Computed values

## VTe2, sheet
DFT-PBE results
magnetic moment: 0.30 μ_B/atom